crystal, space group, case, method, result
rhombohedral TiVCN, "R3m, no. 160", -, PBEsol, density of states N(E) averaged over approximately EF ± 0.2 eV 0.411 states/eV per atom; Fermi-surface average of vF 4.368 10⁵ m/s
orthorhombic ordered Sn0.4Ge0.2Si0.4, "Imm2, no. 44", +2.4% uniaxial strain along [100], LDA, "density of states N(E) averaged over approximately EF ± 0.2 eV 0.050 states/eV per atom; elastic strain energy 4.744 meV per atom; σ (uniaxial, tension positive) 2.458 GPa"